First-principles data

We ran r2SCAN on Ca2Pt2In in #15 and found that its r2SCAN plasma frequency is 2.81 eV, its r2SCAN resistivity of a square wire of width 8 nm at 300 K is 49.9 μΩ·cm, its ρph(77 K) from Ziman's formula with r2SCAN is 5.87 μΩ·cm, its Drude momentum relaxation time at T = 300 K calculated with r²SCAN is 20.6 fs, its phonon-limited temperature coefficient of resistivity α (300 K) is 0.349 % per K and its resistivity anisotropy ρ_max/ρ_min (r2SCAN) is 2.50.

We ran the bands' velocities (r2SCAN, with PBEsol's spin-orbit correction) on CsCl-type Mg0.5Hg0.5 and found that its r2SCAN plasma frequency is 8.93 eV.

When TaPd9Sn2 in P4/mmm is calculated with the bands' velocities (r2SCAN, with PBEsol's spin-orbit correction), the r2SCAN plasma frequency is 2.10 eV.

When Hf6ON2 in #162 is calculated with the bands' velocities (r2SCAN, with PBEsol's spin-orbit correction), the r2SCAN plasma frequency is 2.33 eV.

When NaAuIn2 in #63 is calculated with r2SCAN, the r2SCAN plasma frequency is 4.86 eV, the r2SCAN resistivity of a square wire of width 8 nm at 300 K is 35.2 μΩ·cm, the ρph(77 K) from Ziman's formula with r2SCAN is 3.90 μΩ·cm, the Drude momentum relaxation time at T = 300 K calculated with r²SCAN is 11.2 fs, the temperature coefficient of resistivity (TCR) due to electron-phonon scattering at 300 K, calculated with r2SCAN is 0.343 % per K and the resistivity anisotropy ρ_max/ρ_min (r2SCAN) is 2.09.

When Nb8TlC4 in #12 is calculated with r2SCAN, the r2SCAN plasma frequency is 2.84 eV, the r2SCAN resistivity of a square wire of width 8 nm at 300 K is 53.8 μΩ·cm, the ρph(77 K) from Ziman's formula with r2SCAN is 7.94 μΩ·cm, the Drude momentum relaxation time at T = 300 K calculated with r²SCAN is 9.2 fs, the temperature coefficient of resistivity (TCR) due to electron-phonon scattering at 300 K, calculated with r2SCAN is 0.398 % per K and the resistivity anisotropy ρ_max/ρ_min is 2.30.

When NbPS in #71 is calculated with r2SCAN, the r2SCAN plasma frequency is 2.75 eV, the r2SCAN resistivity of a square wire of width 8 nm at 300 K is 89.1 μΩ·cm, the ρph(77 K) from Ziman's formula with r2SCAN is 12.74 μΩ·cm, the Drude momentum relaxation time at T = 300 K calculated with r²SCAN is 6.9 fs, the phonon-limited temperature coefficient of resistivity α (300 K) is 0.381 % per K and the resistivity anisotropy ρ_max/ρ_min (r2SCAN) is 2.15.

When W3B2 in #65 (spin-orbit: if heavy) is calculated with the bands' velocities (r2SCAN, with PBEsol's spin-orbit correction), the r2SCAN plasma frequency is 6.58 eV.

When CsAu2In2 in #12 is calculated with r2SCAN, the r2SCAN plasma frequency is 4.12 eV, the r2SCAN resistivity of a square wire of width 8 nm at 300 K is 51.7 μΩ·cm, the ρph(77 K) from Ziman's formula with r2SCAN is 9.12 μΩ·cm, the Drude momentum relaxation time at T = 300 K calculated with r²SCAN is 7.4 fs, the temperature coefficient of resistivity (TCR) due to electron-phonon scattering at 300 K, calculated with r2SCAN is 0.338 % per K and the resistivity anisotropy ρ_max/ρ_min (r2SCAN) is 2.87.

When MgAg3 in #139 is calculated with r2SCAN, the r2SCAN plasma frequency is 8.85 eV, the r2SCAN resistivity of a square wire of width 8 nm at 300 K is 12.5 μΩ·cm, the ρph(77 K) from Ziman's formula with r2SCAN is 0.55 μΩ·cm, the Drude momentum relaxation time at T = 300 K calculated with r²SCAN is 21.2 fs, the temperature coefficient of resistivity (TCR) due to electron-phonon scattering at 300 K, calculated with r2SCAN is 0.352 % per K and the resistivity anisotropy ρ_max/ρ_min (r2SCAN) is 1.06.

We ran r2SCAN on SmRh3C in Pm-3m and found that its r2SCAN plasma frequency is 2.46 eV, its r2SCAN resistivity of a square wire of width 8 nm at 300 K is 130.3 μΩ·cm, its phonon contribution to the electrical resistivity at 77 K (Ziman formula) is 3.51 μΩ·cm, its Drude momentum relaxation time at T = 300 K calculated with r²SCAN is 36.8 fs, its temperature coefficient of resistivity (TCR) due to electron-phonon scattering at 300 K, calculated with r2SCAN is 0.379 % per K and its resistivity anisotropy ρ_max/ρ_min (r2SCAN) is 1.00.

We ran r2SCAN on Ca2Pd4In3 in #64 and found that its r2SCAN plasma frequency is 4.19 eV, its r2SCAN resistivity of a square wire of width 8 nm at 300 K is 38.9 μΩ·cm, its ρph(77 K) from Ziman's formula with r2SCAN is 4.70 μΩ·cm, its Drude momentum relaxation time at T = 300 K calculated with r²SCAN is 12.2 fs, its temperature coefficient of resistivity (TCR) due to electron-phonon scattering at 300 K, calculated with r2SCAN is 0.346 % per K and its resistivity anisotropy ρ_max/ρ_min (r2SCAN) is 1.26.